First-principles data

ordered ScPtIn1.5Ga0.5 (Cm)
functional: r2SCAN meta-GGA
elastic constant (C11): 180 GPa
elastic constant (C12): 77.6 GPa
elastic constant (C13): 81.0 GPa
elastic constant (C22): 162 GPa
elastic constant (C23): 109 GPa
elastic constant (C33): 128 GPa

Ti2Ge (Pnma)
functional: r2SCAN meta-GGA
largest spin moment within a sphere: 0.67 μB
best other order less best altermagnet: -8.0 meV per magnetic atom

YPtGa5 (P4/mmm)
functional: r2SCAN meta-GGA
volume: 18.4 Å³ per atom

ordered LaAuSn0.5Si0.5 (P3m1)
functional: r2SCAN meta-GGA
electrons per atom (filled shells, Sn 5s): 1.4
band centre from the Fermi level (filled shells, Sn 5s): -7.74 eV
electrons per atom (filled shells, Sn 5p): 3.1
band centre from the Fermi level (filled shells, Sn 5p): -2.42 eV
electrons per atom (filled shells, Si 3p): 3.2
band centre from the Fermi level (filled shells, Si 3p): -2.53 eV

Tl2SrFeCl6 (P21/c)
functional: r2SCAN+U+rVV10
energy of formation: -1.66 eV per atom

HfZrCuZn (P4mm)
functional: r2SCAN meta-GGA
volume: 17.6 Å³ per atom

Cs2KMnCl6 (I4/mmm)
functional: r2SCAN+U+rVV10
other spins edge below the valence band top: 0.61 eV
other spins edge above the conduction band bottom: 2.61 eV

Pd3Au2Sb2 (C2/m)
functional: r2SCAN meta-GGA
unscreened plasma energy of free electrons: 5.43 eV
least unscreened plasma energy over polarisations: 3.60 eV
lowest plasmon: 12.52 eV
plasmonic quality −ε1/ε2 at 633 nm: 0.26
sunlight absorbed by an opaque piece: 38 %
daylight through a 10 nm film: 26 %

CsSrSmCl6 (P-31c)
functional: HSE06 hybrid DFT
remark: 4f levels left out
calculated least direct gap: 6.82 eV

Cr2Ni3B6 (Amm2)
functional: r2SCAN meta-GGA
net moment: 0.02 μB per atom

Sc4AgGa3 (P4/mmm)
functional: r2SCAN meta-GGA
energy of formation: -0.57 eV per atom

ordered ZnGa1.5Al3.5 (P2/m)
functional: r2SCAN meta-GGA
states at the Fermi level: 0.33 per eV per atom